## tetragonal LaSc<sub>2</sub>Ag<sub>2</sub> [P4/mbm]
r2SCAN results
electrons per atom (filled shells, Ag 4d): 9.7
band centre from the Fermi level (filled shells, Ag 4d): -5.13 eV

## monoclinic Cd<sub>2</sub>AuPuO<sub>6</sub> [C2/m]
r2SCAN results
mean electron mass: 2.30 electron masses

## orthorhombic PtAu<sub>2</sub>Zn<sub>2</sub> [Cmmm]
r2SCAN results
colour CIELAB (L*): 82
colour CIELAB (a*): 1
colour CIELAB (b*): 9
colour CIELAB (C*): 9

## monoclinic YPdCu [C2/m]
r2SCAN results
electrons per atom (filled shells, Y 4d): 2.0
band centre from the Fermi level (filled shells, Y 4d): -2.60 eV
electrons per atom (filled shells, Pd 4d): 9.4
band centre from the Fermi level (filled shells, Pd 4d): -3.31 eV
electrons per atom (filled shells, Cu 3d): 9.7
band centre from the Fermi level (filled shells, Cu 3d): -3.05 eV